Simulation summary

C8 Hf2 Mo3 Ta3 (space group P1, triclinic), neutral Ta-site vacancy (V_{Ta}) (site 3 of 3), relative to the pure elements, supercell of 32 atoms
functional: PET-OMAD-S (machine-learned potential)
ΔE_f: 4.8 eV